Calculated properties

amorphous Ta2O5 with 4.7 OH per nm², reaction [C4H9O3P]H* + Ru(EtCp)2 → [C4H9O3P]Ru(EtCp)* + EtCpH (Ru(EtCp)2 = bis(ethylcyclopentadienyl)ruthenium) at a full inhibitor layer of butylphosphonic acid (bound by BuPO3H2 + OH* → PC4H10O3* + H2O; 4.7 per nm²), less one molecule per cell,, 1.27 nm² cell, gas at 10 Pa
functional: transition-state theory on optB88-vdW//r2SCAN+rVV10
remark: not checked against measurements; from a constrained structure, not a true saddle; one patch of a glass that a learned potential made; the reference layer relaxed to a lower form; the separated products may be too high; the slab has a lower form; with estimated vibrations
log10 of the net rate per site in s⁻¹, ignoring competing reactions (150 °C): -14.5
log10 of the net rate per site in s⁻¹, ignoring competing reactions (250 °C): -11.0
log10 of the net rate per site in s⁻¹, ignoring competing reactions (350 °C): -8.6